Calculated properties

compound  system  method  remark  result
clean GaN(10-10)  surface Ga atom (bonded to 3 N, and to Cl of the adsorbate; 0.2 Å below the adsorbate-free surface's top heavy atom; one of 2 alike) beside reacted SiCl4 (split into Cl3Si (on Ga and N) and Cl (on Ga)), at a coverage of 1.01/nm²  r²SCAN ΔSCF on r²SCAN+rVV10 geometries  its lab check passed, but had no case like this; other products may be lower  ΔEB(Ga 2p3/2) relative to the substrate line 0.43 eV; ΔBE_initial(Ga 2p3/2) vs. substrate peak 0.36 eV; ΔBE_final(Ga 2p3/2) vs. substrate peak 0.07 eV
bare GaAs(110)  surface Ga atom (bonded to 3 As, and to N of the adsorbate; 0.3 Å below the adsorbate-free surface's top heavy atom; one of 2 alike) beside intact adsorbed Ti(NMe2)4, coverage 0.74 per nm²  PBEsol ΔSCF on r²SCAN+rVV10 geometries  its lab check passed, but had no case like this  ΔEB(Ga 2p3/2) relative to the substrate line -0.09 eV
bare Co(0001) surface  Ga atom (bonded to 3 C, and to 3 Co of the surface) of intact adsorbed GaMe3, at a coverage of 1.19/nm²  PBEsol ΔSCF on r²SCAN+rVV10 geometries  not checked against measurements; at best metastable, as a reacted form is lower  work-function-corrected Ga 2p3/2 core-level shift relative to Ga bonded to 3 C in gaseous GaMe3 (adsorbate-free surface Φ added) -2.31 eV
hydroxyl-terminated beta-Ga2O3 (010) surface carrying 5.8 OH/nm² at terminal sites and 5.8 OH/nm² at bridging sites  surface Ga atom (bonded to 4 O, and to 2 O of the adsorbate; 1.9 Å below the adsorbate-free surface's top heavy atom) beside the adsorbed product of the step OH* + CF3COOH → O2CCF3* + H2O, at a coverage of 0.73/nm²  r²SCAN ΔSCF on r²SCAN+rVV10 geometries  its lab check passed, but had no case like this; the product may have lower forms  ΔEB(Ga 2p3/2) relative to the substrate line 0.25 eV; ΔBE_initial(Ga 2p3/2) vs. substrate peak 0.08 eV; ΔBE_final(Ga 2p3/2) vs. substrate peak 0.17 eV
bare cubic TaN(100), distorted  Ga atom (bonded to 3 C, and to N of the surface) of intact adsorbed GaEt3, coverage 0.65 per nm²  RPBE ΔSCF on r²SCAN+rVV10 geometries  not checked against measurements; the thin slab distorts; the surface is metastable, as it has a lower form; the slab is probably too thin, so it may be 0.4 eV off  ΔBE Ga 2p3/2 + φ (ref. Ga bonded to 3 C in gaseous GaEt3, φ of the adsorbate-free surface) -2.41 eV
bare Cu(111) surface  Ga atom (in BrGa; bonded to Br, and to 3 Cu of the surface) of reacted GaBr3 (split into BrGa (on Cu) and 2 × Br (on Cu)), at a coverage of 1.14/nm²  PBEsol ΔSCF on r²SCAN+rVV10 geometries  not checked against measurements; other products may be lower  Ga 2p3/2 BE shift from Ga with 3 bonded Br neighbors in GaBr3 vapor (WF of the adsorbate-free surface added) -3.75 eV